Simulation summary

| crystal | space group | method | hole eff. mass (directional harmonic avg.) [mₑ] |
|---|---|---|---|
| ordered W0.5Mo0.5SeTe | P3m1, No. 156 | PBE+rVV10L | 1.026 |